DFT results

With LAK ΔSCF on r2SCAN geometries, we obtain for an O atom (of a hydroxyl; neighbours Ga at 1.85 Å (which has 4 O), In at 2.15 Å (6 O); H at 0.974 Å; 0.97 Å from the defect) at interstitial H (charge +1; as a hydroxyl; nearest metals Ga at 2.4 Å, In at 2.6 Å, In at 2.7 Å, In at 3.0 Å and Ga at 3.1 Å) in amorphous InGaO_x (In/Ga = 1/2) (remark: a learned potential made the glass; without the cell's charged background, about 0.2 eV higher per unit of positive charge) a core-electron binding energy shift ΔCEBE of O 1s from the O mean in the defect-free film of 1.93 eV.